DFT results

Calculations on Rh(CH2CCH2) adsorbed on Si-terminated MnP-type RhSi(011) (axes b < a < c) with rev-vdW-DF2 yield a Rh–C bond length in the adsorbate of 2.15 Å.

With rev-vdW-DF2, we obtain for Rh(Me-amd)(CO) adsorbed on Rh(111) (Me-amd: N,N'-dimethylacetamidinate) a Rh–C bond length in the adsorbate of 2.00 Å and a C–O bond length in the adsorbate of 1.18 Å.